First-principles data

| Formula | Space group | System | Method | Remark | Result |
|---|---|---|---|---|---|
| wurtzite AlN | P63mc | Y on Al's site next to interstitial H, charge 0, spin 1/2, about Cs symmetry, nucleus: N with 4 Al at 1.89 to 1.93 Å and 1 H at 2.04 Å, 2.04 Å from the atom with the most spin, mean of 2 alike | DD-PBE0 on HSE06 geometries | this charge is never the stable one | ¹⁴N isotropic hyperfine coupling constant 16.1 MHz; dipolar hyperfine coupling T of ¹⁴N (A∥ = A<sub>iso</sub> + 2T) 4.71 MHz; e²Qq/h (¹⁴N) 0.31 MHz; local spin population from Voronoi analysis 0.086 electrons |
| Ir-substituted Pd(111) (one host atom replaced in the top layer) | - | - | RPBE on rescaled rev-vdW-DF2 geometries | the same calculation in rev-vdW-DF2 missed its lab check on pure metals | substitutional formation energy E<sub>form</sub> (Ir supplied by solid iridium, Pd removed to solid palladium) 0.87 eV; energy of segregation from the corresponding site 4.5 Å deep to this site (negative if favorable) 0.44 eV |
| hexagonal La<sub>2</sub>O<sub>3</sub> | - | copper-on-lanthanum substitution | r2SCAN with HSE06 band edges | less sure for a partly filled d or f shell; r2SCAN misplaces the host's 4f levels; the host's gap may be too narrow; this method missed its lab check | (+3/+2) thermodynamic transition level above the valence band edge 0.79 eV; (+3/+2) thermodynamic transition level below the conduction band edge 4.49 eV; (+2/0) thermodynamic transition level above the valence band edge 1.12 eV; (+2/0) thermodynamic transition level below the conduction band edge 4.17 eV; (0/-1) thermodynamic transition level above the valence band edge 1.88 eV; (0/-1) thermodynamic transition level below the conduction band edge 3.40 eV |
| added bromine atom in amorphous TaN | - | ensemble average over cells | r2SCAN | not checked against measurements; a saddle's energy may be too low, if the glass itself settled; a cell of the glass isn't fully settled; the settled glass's own saddles weren't calculated, which makes the barrier unsure; a learned potential made the glass | zero-point correction to the activation energy of permeation from Br<sub>2</sub> gas 0.02 eV |
| a-In–Ga–Zn–O with cation ratio In:Ga:Zn = 2:1:3 | - | Zn atom (bonded to 4 O; 3.75 Å from the defect) at an O vacancy (charge 0; the missing O was bonded to 2 In and 2 Zn; nearest metals In at 1.3 Å, Zn at 2.1 Å, In at 2.4 Å, Zn at 3.1 Å and Zn at 3.1 Å) | LAK on r2SCAN geometries | such values missed their lab check; a learned potential made the glass | C_Q(⁶⁷Zn) -25.7 MHz |
| amorphous Ga-Zn-O with Ga:Zn = 1:1 | - | Ga atom (bonded to 4 O; to 5 O without the defect; 2.37 Å from the defect) at an O vacancy holding one H (charge +1; as H on metal; the missing O was bonded to 3 Ga; nearest metals Ga at 1.9 Å, Ga at 2.4 Å, Ga at 2.8 Å, Zn at 2.9 Å and Zn at 3.4 Å) | r2SCAN | such values missed their lab check; a learned potential made the glass | ⁷¹Ga QCC (C_Q) 40.9 MHz; electric-field-gradient (EFG) asymmetry η 0.40 |
| amorphous Ga-Zn-O with Ga:Zn = 1:2 | - | O atom (of a hydroxyl; neighbours Zn at 2.04 Å (which has 4 O), Zn at 2.05 Å (4 O), Zn at 2.12 Å (4 O); H at 0.979 Å; 0.98 Å from the defect) at interstitial H (charge +1; as a hydroxyl; nearest metals Zn at 2.3 Å, Zn at 2.4 Å, Ga at 2.5 Å, Zn at 2.5 Å and Zn at 2.5 Å) | LAK ΔSCF on r2SCAN geometries | a learned potential made the glass; without the cell's charged background, about 0.2 eV higher per unit of positive charge | E<sub>B</sub>(O 1s) − ⟨E<sub>B</sub>(O 1s, defect-free film)⟩ 1.75 eV |
| InAlP2 | P-4m2 | Si on Al's site | DD-RSH-CAM | a further charge may be stable; this method missed its lab check | maximum stable charge state 1 e; lowest stable charge state 0.00 e |